Computed values

magnetoplumbite-type calcium hexaluminate, free carriers (electrons) | HSE06+SOC | highest power factor over relaxation time (300 K) 2.7 ×10¹⁰ W/(m K² s) | highest power factor over relaxation time (600 K) 7.2 ×10¹⁰ W/(m K² s) | highest power factor over relaxation time (900 K) 12 ×10¹⁰ W/(m K² s)
barium cyanate (BaC2O2N2) in R-3c, free carriers (electrons) | r2SCAN+SOC | highest power factor over relaxation time (300 K) 8.6 ×10¹⁰ W/(m K² s) | highest power factor over relaxation time (600 K) 12 ×10¹⁰ W/(m K² s) | highest power factor over relaxation time (900 K) 13 ×10¹⁰ W/(m K² s)
C8N8Ni2W in I4/mcm, free carriers (electrons) | r2SCAN+SOC (remark: The undoped crystal's own electrons and holes change the coefficient by 10 μV/K or more up to 10¹⁸ per cm³ at 900 K, and the second set's often at heavier doping and lower temperature too. Those values hang on the gap, and on giving electrons and holes the same relaxation time. r2SCAN usually makes a gap too narrow) | highest power factor over relaxation time (600 K) 6.2 ×10¹⁰ W/(m K² s) | highest power factor over relaxation time (900 K) 5.8 ×10¹⁰ W/(m K² s)
Al3InTe4 in P63mc, free carriers (electrons) | HSE06+SOC | highest power factor over relaxation time (300 K) 15 ×10¹⁰ W/(m K² s) | highest power factor over relaxation time (600 K) 45 ×10¹⁰ W/(m K² s) | highest power factor over relaxation time (900 K) 73 ×10¹⁰ W/(m K² s)